Calculated properties

formula, space group, system, functional, remark, result
Cd2Nb2O7, C2/m, -, hybrid DFT (HSE06), -, calculated E_g 4.71 eV
tetragonal GeO2, -, "Ni substitutional on Ge, sublattice concentration 1/16", DFT (r2SCAN), -, substitution energy 3.23 eV
Nb3Se2, I4/mmm, -, TM, -, calculated E_g 0.00 eV
NbW8, I4/mmm, "(100) surface plane, 14.3 Å slab", hybrid DFT (HSE06), -, calculated E_g 0.00 eV
Cs4KCuO2Se, P4/mmm, -, r2SCANh, -, calculated largest spacing between adjacent energy levels near the Fermi level 1.854 eV; calculated HOMO-LUMO energy gap ΔE_HL 1.854 eV
HfTaNb2S8, -, "Se substituting for S (next to 2 Nb and 1 Ta) in a sheet, 1 in 24", DFT (PBEsol), -, E_vac − E_F 5.51 eV
EuMg2Sb2, P-3m1, "neutral Mg-on-Eu antisite, 30-atom cell", DFT (PBEsol), -, spin polarisation of the electronic states near the Fermi level 95.89 %; net μ_spin per cell 34.96 μB; maximum local spin moment 6.890 μB
FeCu4S4, I-42m, "Mn substituting for Fe, 1 in 4", DFT (PBEsol), -, DOS near E_F (about ±0.4 eV) 0.396 states/eV per atom; spin polarisation of the electronic states near the Fermi level 51.70 %; net μ_spin per cell 15 μB; maximum local spin moment 2.932 μB
Ca5PdAg4, P4/mmm, "(110) surface, 10.2 Å film", MVS, -, E_vac − E_F 2.76 eV
Ba2InGa3, Fmmm, -, r2SCAN+D3(BJ), -, DOS near E_F (about ±0.4 eV) 0.548 states/eV per atom
Zn6Se4TeS, C222, -, DFT (PBEsol), -, mean separation ⟨d⟩ between sulfur and its 4 closest neighbors 2.347 angstrom
Pd4Ni4Ge5Si3, Pm, "Al substituting for Ni (next to 5 Ge, 3 Ni, 1 Pd and 1 Si), 1 in 8", DFT (r2SCAN), -, unit-cell parameter a 8.169 angstrom; cell length b 3.532 angstrom; lattice constant c 8.136 angstrom; mean dopant–neighbour distance over the 10 closest atoms 2.688 angstrom; volumetric strain based on volume per atom 2.198 %
SrMgH4, Cmc2_1, "K substitutional on Sr, x_K = 25%", MGGAC, -, calculated largest spacing between adjacent energy levels near the Fermi level 3.579 eV; calculated HOMO-LUMO energy gap ΔE_HL 0.000 eV
UMnO4, Imma, "neutral U vacancy, 24-atom cell", TASK, -, net μ_spin per cell 14 μB; maximum local spin moment 3.561 μB
PbSnS2, P-3m1, "(10-10) surface, 11.9 Å film", DFT (PBEsol), "doubtful: the cells may differ in a second way, such as a distortion that only some of them made, so their differences needn't come from the stated change", surface energy 0.36 J/m^2
MnCu3Al6, P3m1, "(11-20) surface, 8.2 Å film", hybrid DFT (HSE06), -, E_vac − E_F 4.45 eV
Nb2Mn3Ge, R-3m, "neutral missing Ge atom, 24 atoms/cell", mBEEF, doubtful, net μ_spin per cell 22.43 μB
Al2CO, I-42d, "(110) surface plane, 4.7 Å slab", HSEsol, -, electron affinity χ 4.04 eV
Mg6CuGa, Amm2, "Li substitutional on Mg (site 2 of 4), sublattice concentration 1/24", DFT (PBEsol), -, DOS near E_F (about ±0.4 eV) 0.335 states/eV per atom
Hg2Zn5S6Se, Cm, -, DFT (PBEsol), -, G_H 27.29 GPa; Young's modulus (Voigt–Reuss–Hill average) 72.50 GPa; Poisson's ratio (Voigt–Reuss–Hill average) 0.328
Ti3ZnN, P6_3/mmc, -, DFT (r2SCAN), -, unit-cell parameter a 5.683 angstrom; lattice constant c 4.877 angstrom
Sc2AlN, P6_3/mmc, -, MS-PBEl, -, DOS near E_F (about ±0.4 eV) 0.481 states/eV per atom
Ti2RuAu, P4/mmm, "Zr substitutional on Ti, sublattice concentration 1/16", DFT (r2SCAN), -, DOS near E_F (about ±0.4 eV) 0.863 states/eV per atom
BaMnIrAs2, I-4m2, "(100) surface, 3.9 Å film", DFT (PBEsol), not the ground state, surface energy 1.03 J/m^2